DFT results

Formula & Symmetry & System & Theory & Remark & Depth of the valence band maximum below the vacuum level in semilocal DFT [eV] & EA (semi-local DFT) [eV] \\
\hline
Sm₃TmO₆(111) surface & Ia3̄, cubic & - & DFT (r2SCAN) & 4f levels left out & 6.02 & 1.95 \\
Cd₄Al₆O₁₂Te(210) surface & I4̄3m, cubic & against: InP & r2SCAN+rVV10 & - & 7.14 & 4.03 \\
MgGa₂GeN₄(210) surface & Pmn2₁, orthorhombic & - & r2SCAN+rVV10 & - & 5.97 & 3.19 \\
ZnAlSbTe(112̄0) surface & R3m, rhombohedral & against: water & r2SCAN+rVV10 & - & 5.15 & 3.52 \\
sodalite-type tetracalcium trialuminate(110) surface & - & - & DFT (r2SCAN) & a learned potential puts a cut that couldn't be used 0.45 J/m² lower & 6.91 & 2.39 \\
LaAsO₃(110) surface & P2₁/c, monoclinic & - & r2SCAN+rVV10 & the crystal distorts in a learned potential & 5.48 & 1.60 \\
BaSrMgTeO₆(100) surface & F4̄3m, cubic & - & DFT (r2SCAN) & from the mean of two faces 1.7 eV apart; about 0.9 eV less on a face of like energy & 5.32 & 2.02 \\
magnesium orthotellurate (Mg₃TeO₆) & R3̄, rhombohedral & (112̄0) facet, atoms: as cut & r2SCAN+rVV10 & - & 4.33 & 0.26 \\